Computed values

Within PBE, LaSc3N4 (space group Cmmm) (remark: doubtful) is found to have a shear modulus (Hill average) of 107.7 GPa, a Young's modulus (Hill average) of 265.9 GPa, a Poisson's ratio (Hill average) of 0.234, a longitudinal speed of sound in a polycrystal of 7.772 km/s, a transverse speed of sound in a polycrystal of 4.577 km/s and an elastic Debye temperature of 637.1 K.
Within SevenNet-0+D3(BJ) (machine-learned potential), Ba3HfTi2O9 (space group Cmm2) is found to have a shear modulus (Hill average) of 87.00 GPa and a Young's modulus (Hill average) of 215.4 GPa.